DFT results

Cl solute at the bcc Mo Σ5 (001) twist grain boundary (substituting on the most open Mo site, one solute atom per 0.99 nm²) was studied in DFT-r2SCAN (remark: this method missed its lab check), where its segregation energy from a substitutional site in bulk Mo (negative if bound) equals -1.41 eV.